Task: estimate the DFT-PBEsol result for a magnesium substitutional on manganese in Cu2Sb-type MnAlGe (Mg doping level: 12.5%).
Answer: length of lattice vector a 3.892 Å, lattice constant c 5.893 Å, average of the 12 shortest interatomic distances from the doping site 2.690 Å and lattice volume change on a per-atom basis 2.758 %

Task: estimate the DFT-PBE result for a (112̄0)-oriented surface of H3 Li1 Mg1 [R3c] (film thickness 9.9 Å).
Answer: calculated smallest valence-to-conduction band gap at the same k-point 3.285 eV

Task: estimate the DFT-PBEsol result for a (001)-oriented surface of Co1 Ge1 Ni1 Si1 [P2₁] (film thickness 13.6 Å).
Answer: E_vac − E_F 4.8 eV

Q: What does DFT-PBEsol give for the neutral lithium interstitial in O8 Si1 Sn3 [Cmmm] (24 atoms per supercell)?
A: The maximum host-atom displacement is 0.158 Å.

Q: What does PBE+D3(BJ) give for a (010)-oriented surface of Al2 As1 Ga1 P2 [Imm2] (film thickness 11.8 Å)?
A: The valence band maximum below the vacuum level is 5.2 eV.

Task: estimate the DFT-PBEsol result for ScInN2 [P3m1].
Answer: bulk elastic modulus 140 GPa

Task: estimate the DFT-PBE result for a neutral vacancy on the aluminum sublattice in Al1 In1 N3 Sc1 [P3m1] (vs. pure elements, 24 atoms/cell) (remark: doubtful: it includes the strain energy of another functional's geometry).
Answer: formation energy 7.2 eV

In the lab, MgO (Fm-3m) shows a band gap of 7.7 eV (direct, optical).
Q: What does PBE0 give for MgO [Fm-3m]?
A: The calculated energy band gap is 7.2 eV.

Q: What does DFT-HSE06 give for a 2D sheet of S1 Se3 Sn2 [Pm] (number of layers: 3)?
A: The calculated smallest valence-to-conduction band gap at the same k-point is 1.458 eV.

Task: estimate the PBEsol+SOC result for the (010) surface of PtGe2 [Pnnm] (15.5 Å film).
Answer: mean density of states in a window of roughly ±0.2 eV centred on E_F 0.430 states/eV per atom

Q: What does PET-MAD-S 1.6 (machine-learned potential) give for B2 Ru2 Th1 [Fddd]?
A: The atomic volume is 15 Å³ per atom.

Q: What does DFT-PBEsol give for zincblende SnGe?
A: The atomic volume is 29 Å³ per atom.